Computed values

bixbyite diindium trioxide, Fᵢ–Ge_{In} pair, charge +1, spin 1/2, on the In site with 6 O at a mean 2.18 Å, about C1 symmetry, nucleus: In with 1 F at 2.14 Å and 6 O at 2.14 to 2.29 Å, 2.29 Å from the atom with the most spin by HSE06 (remark: a lower, rearranged state exists) -> quadrupole coupling eQVzz/h of ¹¹⁵In -113 MHz, field-gradient asymmetry η 0.85, net spin on the atom (in its Voronoi cell) -0.004 electrons, net s spin on the atom (in its PAW sphere) -0.002 electrons, net p spin on the atom (in its PAW sphere) -0.003 electrons, net d spin on the atom (in its PAW sphere) -0.001 electrons
InGaZnO4 (space group P2/m), vacancy of In next to a vacancy of O, Ga and Zn ordered in rows, charge 0, spin 1/2, on the In site with 6 O at a mean 2.19 Å and the O site with 3 In and 1 Zn at a mean 2.12 Å, about Cs symmetry, nucleus: In with 6 O at 2.12 to 2.28 Å, 3.99 Å from the atom with the most spin, mean of 2 alike by PBEsol on HSE06 geometries -> quadrupole coupling eQVzz/h of ¹¹⁵In -135 MHz, net spin on the atom (in its Voronoi cell) 0.000 electrons